{"formula": "Hf5Sn2Sb2", "sg": "Cmcm, no. 63", "xc": "r2SCAN+rVV10", "net moment [μB/atom]": 0.0}
{"formula": "Cd3ZnTe2Se2", "sg": "C2", "xc": "r²SCAN", "net moment [μB/atom]": 0.0}
{"formula": "Cs2ZrCl4F2", "sg": "C2/m", "xc": "r2SCAN+rVV10", "net moment [μB/atom]": 0.0}
{"formula": "Mg2BN2Br", "sg": "C2/c, no. 15", "xc": "r2SCANh", "net moment [μB/atom]": 0.0}
{"formula": "Rb2CuSb", "sg": "Cmcm, no. 63", "xc": "HSEsol", "net moment [μB/atom]": 0.0}
{"formula": "Ta4NbSi2B", "sg": "Cc", "xc": "PBE", "net moment [μB/atom]": 0.0}
{"formula": "K2TlTaS4", "sg": "Ama2, no. 40", "xc": "r2SCAN+rVV10", "net moment [μB/atom]": 0.0}
{"formula": "zircon-type YCrO4", "xc": "PBEsol", "net moment [μB/atom]": 0.2}
{"formula": "MnRuAs", "sg": "P-62m", "xc": "r2SCAN+rVV10", "net moment [μB/atom]": 1.4, "experiment": "saturation moment per atom 1.3 μB (Fe2P type)"}
{"formula": "Pt15Al4B", "sg": "P4mm", "xc": "r²SCAN", "net moment [μB/atom]": 0.0}
{"formula": "KCoO2", "sg": "P4/nmm", "xc": "r²SCAN", "net moment [μB/atom]": 0.0}
{"formula": "Sr3YTi2O8", "sg": "P4mm, no. 99", "xc": "r²SCAN", "remark": "the magnetic order is undecided", "net moment [μB/atom]": 0.0}